| Formula | Symmetry | Case | Functional | Remark | E_surf [J/m²] |
|---|---|---|---|---|---|
| In3AsSe3(2 0 1) | #8 | - | r2SCAN+rVV10 | - | 0.6 |
| ordered Cd0.25Zn0.75O(2 3 0) | #31 | - | r2SCAN | - | 1.1 |
| Y4ZrN5(0 0 1) | #87 | - | r2SCAN+rVV10 | - | 1.4 |
| Hg2SiS4 | I-4 | (101) surface | r2SCAN+rVV10 | perhaps lowered by a distortion | 0.6 |
| Gd2ZrO5(0 1 0) | #62 | - | r2SCAN | - | 1.1 |
| skutterudite Sn3Ir2Se3(10-11) | - | - | r2SCAN+rVV10 | may be polar | 1.1 |
| Zr5Pb3Si(10-10) | #193 | - | r2SCAN | - | 1.3 |
| ZnAlSbTe(10-11) | #160 | - | r2SCAN | may be polar | 0.7 |
| CoGa7Si8O28(1 0 -1) | #1 | - | r2SCAN | - | 1.4 |
| Sc4SbTe3(1 0 0) | #139 | - | r2SCAN+rVV10 | - | 0.6 |
| half-Heusler LiMgBi(2 1 1) | #216 | - | r2SCAN | - | 0.6 |
| BaAgBi(0001) | #194 | - | r2SCAN | - | 0.7 |
| Ca4PdO6 | R-3c | (21-31) surface | r2SCAN | - | 1.3 |
| ZnNiSi2O6 | C2/c | (010) surface | r2SCAN+U | - | 1.0 |
| Pb2WO5(1 1 0) | #12 | - | r2SCAN+rVV10 | - | 0.4 |
| h-ZrRuP | P-62m | (21-31) surface | r2SCAN | - | 2.0 |